Calculated properties

compound	system	method	remark	log10 γ (reaction probability per gas-phase collision with the surface, no blocking by the layer, 300 °C)
dissociation of adsorbed CH3CH(CH3)OH into adsorbed CH3CH(CH2)OH and H on Cl-precovered Ru(0001) (5.9 Cl atoms per nm²)	1.02 nm² of surface per periodic cell	harmonic transition-state theory on optB88-vdW//rev-vdW-DF2	the same calculation in rev-vdW-DF2 missed its lab check on clean surfaces' barriers; any barrier to entering the layer is left out; may be too fast, as any rise to the separated fragments isn't counted	-1.8
reaction Ir(EtCp)(cod)* → Ir(EtCp)* + cod* on Ir(111) precovered with 3.7 CO per nm²	1.61 nm² cell, cod: 1,5-cyclooctadiene	harmonic transition-state theory on RPBE//rev-vdW-DF2	the barrier may be too high, as the path starts above the reactants' lowest state; a lower path, on which other bonds change too, may exist; DFT didn't follow the whole path; may be too fast, as any rise to the separated fragments isn't counted	-34.0
dissociation of adsorbed MoO2I2 into adsorbed MoO2I and I on CO-precovered Mo(321) (7.2 CO per nm²)	1.11 nm² of surface per periodic cell	harmonic transition-state theory on optB88-vdW//rev-vdW-DF2	the same calculation in rev-vdW-DF2 missed its lab check on clean surfaces' barriers; the saddle has no imaginary mode on a rigid slab; the surface itself rearranges; the layer rearranges into a higher form than its reference, and a lower one may exist; may be too fast, as any rise to the separated fragments isn't counted	0.0
reaction Al(N(CH3)2)3* → Al(N(CH3)2)2* + N(CH3)2* on Al/Sc-terminated Al3Sc(111) precovered with 2.0 acac per nm²	2.03 nm² cell, acac: acetylacetonate	harmonic transition-state theory on RPBE//rev-vdW-DF2	may be too fast, as any rise to the separated fragments isn't counted	-17.1
the reaction RhF6* → RhF5* + F* on Rh(111) precovered with 9.9 O per nm²	1.01 nm² cell	harmonic transition-state theory on r²SCAN+rVV10//rev-vdW-DF2	the same calculation in rev-vdW-DF2 missed its lab check on clean surfaces' barriers; the barrier may be too high, as the path starts above the reactants' lowest state; the energy of spin polarization is rev-vdW-DF2's; the layer rearranges into a higher form than its reference, and a lower one may exist; the search may have missed a lower arrangement of the layer; any barrier to entering the layer is left out; no saddle was found on the path; the slab's lower magnetic state isn't used; may be too fast, as any rise to the separated fragments isn't counted	0.0
Si3H8* → SiH3SiHSiH3* + H* on Ni/Si-terminated NiSi(111) with 2.6 preadsorbed PF3 per nm²	1.16 nm² of surface per periodic cell	harmonic transition-state theory on RPBE//rev-vdW-DF2	any barrier to entering the layer is left out	-15.5
SiH2I2* → SiH2I* + I* step on Si-terminated t-MoSi2(112) at a (CH3)3CN precoverage of 2.4 nm⁻²	1.65 nm² of surface per periodic cell	harmonic transition-state theory on optB88-vdW//rev-vdW-DF2	the same calculation in rev-vdW-DF2 missed its lab check on clean surfaces' barriers; any barrier to entering the layer is left out	-4.2